Computed values

LAK on r²SCAN geometries run on amorphous InGaZnO4, O atom (bonded to 1 In and 2 Ga; 2.57 Å from the defect) at an O vacancy (charge 0; the missing O was bonded to 3 In and 1 Ga; nearest metals In at 1.8 Å, In at 2.0 Å, In at 2.2 Å, Ga at 2.4 Å and Ga at 3.3 Å) (remark: such values missed their lab check; a learned potential made the glass) finished: C_Q (e²qQ/h) of ¹⁷O = 6.17 MHz